At the HSE06 hybrid DFT level, BiLiP<sub>4</sub>O<sub>12</sub> (C2/c) shows a computed band gap of 6.86 eV.

At the r2SCAN meta-GGA level, the Zn<sub>5</sub>Eu (11-21) surface (P6/mmm) (remark: on (11−21), N next to Eu, H to Eu and Zn) shows a barrier to splitting gaseous NH3 in r2SCAN of 0.51 eV, a barrier to splitting adsorbed NH3 in r2SCAN of 1.41 eV and a transition-state energy for splitting NH3 in r2SCAN of 0.509 eV.

According to r2SCAN meta-GGA, V<sub>5</sub>Si<sub>4</sub> (Pnma) has a density of 5.14 g/cm³, an energy above competing phases of 71 meV/atom, a cohesive energy of 5.18 eV/atom and a states at Fermi level of 0.75 per eV per atom.

According to r2SCAN meta-GGA, ZrCuKS<sub>3</sub> (Cmcm) has a bulk modulus of 44 GPa.

According to r2SCAN meta-GGA, a neutral Se vacancy in Tl3AsSe3 (R3m) (Se-rich) has a formation energy of 1.52 eV.

At the HSE06 hybrid DFT level, In<sub>3</sub>BiTe<sub>3</sub> (Cm) shows a computed least direct gap of 0.31 eV.

According to HSEsol, Al<sub>31</sub>YSb<sub>16</sub>P<sub>16</sub> (C2) has a formation energy of -0.46 eV per atom.

According to r2SCAN meta-GGA, the Y<sub>4</sub>BSe<sub>3</sub> (01-15) surface (R-3m) has a surface energy of 0.64 J/m².